With r²SCAN, we obtain for SrZnInP₂ (space group #166) an average electron effective mass of 0.23 m_0. Calculations on B1 strontium monotelluride with r²SCAN yield an average electron effective mass of 0.37 m_0.